Computed values

r2SCAN+rVV10 gives α-titanium phosphate (Ti(HPO₄)₂·H₂O) an elastic modulus c44 of 31.3 GPa, an elastic modulus c55 of 32.1 GPa, an elastic modulus c66 of 57.5 GPa, an elastic modulus c15 of -13.6 GPa, an elastic modulus c25 of 9.8 GPa and an elastic modulus c35 of -3.5 GPa.
r2SCAN+rVV10 predicts that Y₂Te₅O₁₃ (P-1) has an elastic modulus c11 of 144 GPa, an elastic modulus c12 of 23.5 GPa, an elastic modulus c13 of 16.2 GPa, an elastic modulus c22 of 96.6 GPa, an elastic modulus c23 of 17.5 GPa and an elastic modulus c33 of 80.3 GPa.
r2SCAN meta-GGA gives Ca3Au4Sn2 (C2/m) an elastic modulus c44 of 27.7 GPa, an elastic modulus c55 of 31.6 GPa, an elastic modulus c66 of 27.6 GPa, an elastic modulus c15 of -14.7 GPa, an elastic modulus c25 of -18.4 GPa and an elastic modulus c35 of -15.3 GPa.
r2SCAN meta-GGA gives Sr₄Au₂N (I4/mmm) an elastic modulus c11 of 76.6 GPa, an elastic modulus c12 of 14.0 GPa, an elastic modulus c13 of 27.3 GPa, an elastic modulus c33 of 69.0 GPa, an elastic modulus c44 of 14.5 GPa and an elastic modulus c66 of 16.5 GPa.
r2SCAN meta-GGA gives VCo₂Ni (P4/mmm) an elastic modulus c11 of 355 GPa, an elastic modulus c12 of 151 GPa, an elastic modulus c13 of 151 GPa, an elastic modulus c33 of 259 GPa, an elastic modulus c44 of 176 GPa and an elastic modulus c66 of 179 GPa.
r2SCAN meta-GGA predicts that Ta₂CoIr₅ (Amm2) has an elastic modulus c44 of 175 GPa, an elastic modulus c55 of 147 GPa and an elastic modulus c66 of 155 GPa.
r2SCAN meta-GGA predicts that Cs₃NpO₄(OH)₂·3H₂O (C2/c) has an elastic modulus c44 of 9.3 GPa, an elastic modulus c55 of 11.1 GPa, an elastic modulus c66 of 11.8 GPa, an elastic modulus c15 of 4.5 GPa, an elastic modulus c25 of -0.3 GPa and an elastic modulus c35 of 7.3 GPa.
r2SCAN meta-GGA predicts that ZrNi₂Rh (P4/mmm) has an elastic modulus c11 of 304 GPa, an elastic modulus c12 of 162 GPa, an elastic modulus c13 of 144 GPa, an elastic modulus c33 of 268 GPa, an elastic modulus c44 of 121 GPa and an elastic modulus c66 of 109 GPa.
r2SCAN meta-GGA predicts that VMo₄Ir₅ (P4/mmm) has an elastic modulus c11 of 647 GPa, an elastic modulus c12 of 101 GPa, an elastic modulus c13 of 226 GPa, an elastic modulus c33 of 537 GPa, an elastic modulus c44 of 213 GPa and an elastic modulus c66 of 97.7 GPa.
r2SCAN meta-GGA gives Pt₂InGa (Pmmn) (remark: elastically unstable) an elastic modulus c44 of 64.6 GPa, an elastic modulus c55 of -16.0 GPa and an elastic modulus c66 of 71.2 GPa.
r2SCAN meta-GGA predicts that Ba₂ZnGa (P2₁/m) has an elastic modulus c46 of 1.9 GPa.
r2SCAN meta-GGA gives CuCoMn₄S₈ (F-43m) an elastic modulus c11 of 109 GPa, an elastic modulus c12 of 66.3 GPa and an elastic modulus c44 of 46.7 GPa.
r2SCAN+rVV10 gives RbInS₂ (C2/c) an elastic modulus c44 of 7.7 GPa, an elastic modulus c55 of 7.7 GPa, an elastic modulus c66 of 22.7 GPa, an elastic modulus c15 of 0.1 GPa, an elastic modulus c25 of 0.1 GPa and an elastic modulus c35 of -0.1 GPa.
r2SCAN meta-GGA gives LaYPt₄Sn₂ (P-6m2) an elastic modulus c11 of 208 GPa, an elastic modulus c12 of 122 GPa, an elastic modulus c13 of 84.2 GPa, an elastic modulus c33 of 152 GPa and an elastic modulus c44 of 46.0 GPa.
r2SCAN meta-GGA predicts that TaNb₄C₅ (Immm) has an elastic modulus c44 of 184 GPa, an elastic modulus c55 of 278 GPa and an elastic modulus c66 of 184 GPa.
r2SCAN meta-GGA gives Ba₃ZnO₄ (R-3c) an elastic modulus c11 of 138 GPa, an elastic modulus c12 of 59.5 GPa, an elastic modulus c13 of 51.8 GPa, an elastic modulus c33 of 104 GPa, an elastic modulus c44 of 33.0 GPa and an elastic modulus c14 of 10.6 GPa.
r2SCAN meta-GGA gives Pd₅Ga₃ (Cmmm) an elastic modulus c44 of 63.8 GPa, an elastic modulus c55 of 65.7 GPa and an elastic modulus c66 of 63.3 GPa.
r2SCAN meta-GGA gives SrBi2F8 (C2/m) (remark: elastically unstable) an elastic modulus c46 of 7.3 GPa.
r2SCAN+rVV10 gives BaGaN (Pmma) an elastic modulus c44 of 15.0 GPa, an elastic modulus c55 of 27.3 GPa and an elastic modulus c66 of 28.9 GPa.
r2SCAN+rVV10 predicts that Sn4SbTe7 (P-3m1) has an elastic modulus c11 of 63.6 GPa, an elastic modulus c12 of 24.7 GPa, an elastic modulus c13 of 24.5 GPa, an elastic modulus c33 of 37.7 GPa, an elastic modulus c44 of 5.0 GPa and an elastic modulus c14 of 3.1 GPa.
r2SCAN meta-GGA predicts that Ca₃Ag₂Ga₄ (C2/m) has an elastic modulus c44 of 39.5 GPa, an elastic modulus c55 of 31.6 GPa, an elastic modulus c66 of 39.2 GPa, an elastic modulus c15 of -13.0 GPa, an elastic modulus c25 of -4.8 GPa and an elastic modulus c35 of -15.0 GPa.
r2SCAN+rVV10 predicts that C₈H₁₀BaN₄O₈ (P-1) has an elastic modulus c24 of 8.6 GPa, an elastic modulus c25 of 9.1 GPa, an elastic modulus c26 of -0.5 GPa, an elastic modulus c34 of -2.7 GPa, an elastic modulus c35 of 23.1 GPa and an elastic modulus c36 of -1.9 GPa.
r2SCAN+rVV10 gives Rb₂MnSiS₄ (Fddd) an elastic modulus c11 of 61.1 GPa, an elastic modulus c12 of 10.6 GPa, an elastic modulus c13 of 9.5 GPa, an elastic modulus c22 of 26.1 GPa, an elastic modulus c23 of 12.4 GPa and an elastic modulus c33 of 31.2 GPa.
r2SCAN meta-GGA gives Ni₃SiB (C2/m) an elastic modulus c44 of 88.7 GPa, an elastic modulus c55 of 74.4 GPa, an elastic modulus c66 of 64.2 GPa, an elastic modulus c15 of 27.0 GPa, an elastic modulus c25 of -5.0 GPa and an elastic modulus c35 of 20.8 GPa.